First-principles data

* TlPbSCl in #2: r2SCAN electronic permittivity 7.28
* NaAu₄Ga₄ in #97: r2SCAN volume 20.8 Å³/atom